r2SCAN+rVV10 gives the hexagonal Ga$_{2}$Sb$_{2}$S (11$\bar{2}$1) surface [P$\bar{6}$m2, no. 187] (remark: perhaps lowered by a distortion) an E$_{surf}$ of 0.3 J/m^2.
r2SCAN+rVV10 gives the CuAu-ordered In$_{0.5}$Ga$_{0.5}$Sb (112) surface an E$_{surf}$ of 0.6 J/m^2.
r2SCAN predicts that the monoclinic AuBiO$_{2}$ (001) surface [P2$_{1}$/m, no. 11] has an E$_{surf}$ of 0.2 J/m^2.
r2SCAN+rVV10 gives the (212) surface of Li3In3Sn5 [P-42m] an E$_{surf}$ of 0.7 J/m^2.
r2SCAN gives the (11-1) surface of Ag3NiPd6Se8 [P1] an E$_{surf}$ of 0.7 J/m^2.
r2SCAN predicts that the monoclinic BeCN$_{2}$ (011) surface [Cc, no. 9] (remark: may be polar) has an E$_{surf}$ of 0.9 J/m^2.
r2SCAN+rVV10 predicts that the orthorhombic Rb$_{3}$SbTe$_{4}$ (120) surface [Pnma, no. 62] has an E$_{surf}$ of 0.2 J/m^2.
r2SCAN predicts that the (110) surface of SrBeSi5 [Cmc21] has an E$_{surf}$ of 1.0 J/m^2.
r2SCAN predicts that the (111) surface of YNi2 [Fd-3m] (no spin) has an E$_{surf}$ of 1.7 J/m^2.
r2SCAN gives the (100) surface of Nb3V2Mn7 [P4/mmm] an E$_{surf}$ of 2.2 J/m^2.
r2SCAN+U predicts that the rhombohedral NiMgO$_{2}$ (10$\bar{1}$4) surface [R$\bar{3}$m, no. 166] has an E$_{surf}$ of 1.1 J/m^2.
r2SCAN gives the tetragonal Al$_{4}$RhFe$_{3}$ (104) surface [P4/mmm, no. 123] an E$_{surf}$ of 2.1 J/m^2.